crystal & symmetry & case & functional & remark & adsorption energy per F atom (against ½ F2, negative if bound, without zero-point energy) [eV] \\
\hline
Pt & Fm-3m & free-standing 0.68 nm thick (111) film, 3 atomic layers, with 7.5 F atoms/nm² adsorbed in an ordered layer on the top face & DFT-PBEsol & not checked against measurements & -1.98 \\